Calculated properties

Crystal & Symmetry & System & Functional & Remark & Result \\
\hline
monoclinic MnHf$_{29}$N$_{40}$ & Cm, No. 8 & - & r²SCAN & the magnetic order is undecided & magnetic moment per atom 0.04 μB/atom \\
orthorhombic HfIn & Cmcm, No. 63 & - & r²SCAN & - & atomic volume 21.9 Å^3/atom \\
tetragonal ordered Co$_3$Ge$_{0.4}$Si$_{0.6}$ & P4/mmm, No. 123 & - & r²SCAN & - & G 96 GPa; Young's modulus 248 GPa \\
orthorhombic YScOSe$_2$ & Pnma, No. 62 & - & HSE & - & calculated smallest valence-to-conduction band separation at the same k-point 2.16 eV; calculated SOC-corrected band gap 2.08 eV \\
Pr10Ge6O27 & P1 & (001) surface & r²SCAN & may be polar & surface energy 1.45 J/m² \\
orthorhombic CsRbBa$_3$IrTa$_3$O$_{13}$ & Cmcm, No. 63 & - & r2SCAN+rVV10 & - & atomic volume 14.6 Å^3/atom \\
cubic KPt & Pm-3m, No. 221 & - & r²SCAN & - & atomic volume 24.3 Å^3/atom \\
cubic Ta$_3$Ga$_2$N & P4$_1$32, No. 213 & - & r²SCAN & - & magnetic moment per atom 0.00 μB/atom \\